First-principles data

orthorhombic AsGeSe [Pnna], Si replacing Se (SiSe); r2SCAN+rVV10; shortest Si–Ge bond length, q = -2: 2.39 Å; off-centre displacement of the Si atom at charge -2: 0.40 Å
gaseous Mo(NtBu)2⁻, quartet, anion of: bis(tert-butylimido)molybdenum; ωB97X-D3(BJ); ZPE: 6.842 eV
gaseous Ti(MeCp)F3, name: trifluoro(methylcyclopentadienyl)titanium; PBE0-D3(BJ)//ωB97X-D3(BJ) (remark: not checked against measurements); vertical IP: 9.50 eV; IP_ad: 8.94 eV; electron affinity at the fixed neutral geometry: 0.35 eV; EA_ad: 1.12 eV; vertical detachment energy of the anion: 1.72 eV
bare Cu(110), aniline adsorbed, 1.08 nm² cell; rev-vdW-DF2//r2SCAN+rVV10 (remark: this method missed its lab check on desorption); molecular ΔE_ads (negative for binding): -1.22 eV